## Cl-covered Si(110), reaction BH3(g) + Cl* → BH2* + HCl(g) (exchange with a surface group; the two bonds swap partners) at a surface Si atom, 1.25 nm² cell
r2SCAN+rVV10 results
remark: includes the strain of a crowded layer
zero-point energy correction to the reaction energy from the separated reactants to the separated products: 0.03 eV

## W(110) with a terrace I density of 0.9 per nm², etch step *WI2 + *I → WI3(g) (the W is an adatom, and takes I from the terrace), 1.13 nm² slab cell
r2SCAN+rVV10 results
remark: other bonds change too; the open-shell product is less sure
ZPE correction to ΔEr to the separated products: -0.03 eV

## bare amorphous InGaZnO4, etch step (*Cl)2(*OH)3InCl → the surface without it + InCl3(g) (InCl3 leaving; once the site has reacted with 3 HCl), 1.16 nm² cell
r2SCAN+rVV10 results
remark: one patch of a glass that a learned potential made
ZPE correction to ΔEr to the separated products: -0.04 eV

## pristine monoclinic HfO₂(-111), etch step *Hf + *OH + HBr(g) → *Hf-Br + H2O(g) (HBr turning OH into H2O; once the site has reacted with 1 HBr), 1.31 nm² slab cell
r2SCAN+rVV10 results
remark: other bonds change too
zero-point energy correction to the reaction energy, from separated reactants to separated products: 0.05 eV

## pristine anatase TiO₂(001), etch step *Ti + *OH + HF(g) → *Ti-F + H2O(g) (HF turning OH into H2O; once the site has reacted with 1 HF), 1.28 nm² slab cell
r2SCAN+rVV10 results
zero-point energy correction to the reaction energy, from separated reactants to separated products: 0.01 eV

## otherwise bare Si₀.₅Ge₀.₅(001)-2×1 surface, biaxially strained by −2.0% to match the in-plane lattice of Si, reaction SiH2CH3* → SiH2* + CH3* (decomposition of an adsorbed fragment; the group's CH3 moves to a surface Si atom that is three or more bonds from its site, and its Si atom bonds to a surface Ge atom that is two bonds from its site) at the two atoms of one dimer (Si-SiH2CH3 and Si-H), in-plane supercell area 2.36 nm²
r2SCAN+rVV10 results
remark: a state with two lone dangling bonds may have a lower, spin-polarized form; one random arrangement of the alloy
change in the calculated reaction energy on including ZPE: 0.00 eV

## Al (111) surface, no adsorbates, etch step ClF3(g) → Cl (on 1 Al) + 2 F (each on 1 Al) + F (on 2 Al) (ClF3 breaking its Cl-F bond), 1.10 nm² slab cell
r2SCAN+rVV10 results
reaction ZPE change, ΔZPE_rxn (product minus separated reactants): -0.02 eV

## otherwise H-covered 4H-SiC(000-1) with bilayer steps, reaction H2O(g) → OH* + H* (dissociative adsorption; OH goes to the Si atom and H to the C atom) at an atom of a step's edge and the lower terrace's nearest (bare Si and bare C), 2.62 nm² cell
r2SCAN+rVV10 results
difference in zero-point energy between the product and the separated reactants (product minus reactants): 0.14 eV